First-principles data

reaction Rh(acac)(cod)* → Rh(acac)* + cod* on Rh(211), acac: acetylacetonate, cod: 1,5-cyclooctadiene / optB88-vdW//rev-vdW-DF2 (remark: the same calculation in rev-vdW-DF2 missed its lab check; the barrier may be too low, as DFT didn't follow the whole path; the barrier may be far too high, as the path may not begin at the reactant's lowest pose; DFT didn't follow the whole path) / energy barrier for the surface reaction from the adsorbed initial state: 0.45 eV / transition-state energy relative to the gas-phase reactant: -3.00 eV
bare W(110) substrate, ordered monolayer of the carboxylic acid C7HF5O2 (R-COOH → RCOO* + ½ H2, R = pentafluorophenyl), surface density 3.54 molecules per nm², 2 in each cell / rev-vdW-DF2 (remark: a carboxylate has bent over, and binds through its carbon too) / mean molecule–substrate bond count: 4 per molecule / average length of the bonds between the molecule's oxygen and surface tungsten: 2.14 Å / average length of the bonds between the molecule's carbon and surface tungsten: 2.53 Å
Al₃InP₄ in P-43m, Cu-for-In substitution (CuIn), chemically ordered alloy / DD-RSH-CAM (remark: this method missed its lab check on levels) / zero-phonon line (ZPL) for hole capture at q = -2: 1.86 eV / relaxation energy E_rel (hole capture, initial charge -2): 0.17 eV / average phonon energy for hole capture in charge state -2: 39 meV / Huang–Rhys factor S (lower bound, hole capture, q = -2): 4.4 / classical hole capture barrier from the configuration coordinate diagram (initial charge -2): 4.16 eV / luminescence peak if a centre of charge -2 captures a hole radiatively: 1.69 eV
a (001) superlattice of anatase TiO2 and GeO2, 2 and 1 cation planes in turn, stress-free, space group C2/c, the ideal anatase cell's axes a ≤ b / PBEsol on r²SCAN+rVV10 geometries (remark: not checked against measurements) / average a-axis dynamical effective charge of oxygen: -2.77 e / bb component of the Born effective charge tensor averaged over O sites: -2.77 e / mean Z*cc(O): -2.49 e
a single In adatom on Ru(10-10) / transition-state theory on r²SCAN+rVV10 with PBEsol's prefactor (remark: this method missed its lab check on barriers; the slab's magnetism may be an artefact) / hopping rate per path in the second easiest direction at 25 °C: 0.012 s⁻¹ / hopping rate per path in the second easiest direction at 100 °C: 8.7 s⁻¹ / hopping rate per path in the second easiest direction at 250 °C: 16000 s⁻¹ / hopping rate per path in the second easiest direction at 400 °C: 1e+06 s⁻¹
SiH₂Cl on Si-terminated MnP-type RhSi(011) (cell axes b < a < c) pre-covered with 12.6 Si/nm², 1.58 nm² of surface per periodic cell / r²SCAN+rVV10//rev-vdW-DF2 (remark: the same calculation in rev-vdW-DF2 missed its lab check on clean surfaces; an adsorbed state may be short-lived; the search may have missed a lower arrangement of the layer) / shift in adsorption energy vs. the clean surface (positive if weaker): 0.68 eV
normal As-As bond close to the interface between Al₂O₃ and the As-terminated In₀.₅Ga₀.₅As(001) surface, 1.2 Å into the In0.5Ga0.5As from interface 1, the upper As-terminated (001) face of In0.5Ga0.5As against Al2O3, total charge 0, reaction: among the atoms of As-As + HCl, a step that breaks As-As and As-H and forms As-As and As-H / r2SCAN (remark: one path at one site in one model; not checked against measurements) / energy change from the isolated neutral site and gaseous HCl to the initial state: -0.85 eV / FS energy referenced to the separated reactants, neutral site and gas-phase HCl: -1.63 eV
amorphous indium zinc oxide with an atomic In:Zn ratio of 5:1, In atom (bonded to 5 O; 3.81 Å from the defect) at an O vacancy (charge +2; the missing O was bonded to 3 In and 1 Zn; nearest metals In at 2.2 Å, In at 2.3 Å, Zn at 2.7 Å, In at 2.7 Å and In at 3.4 Å) / r2SCAN (remark: such values missed their lab check, which had only other elements; a learned potential made the glass; the sign means little, as η is near 1) / ¹¹⁵In C_Q: 175 MHz / asymmetry ηQ of the quadrupole coupling tensor: 0.93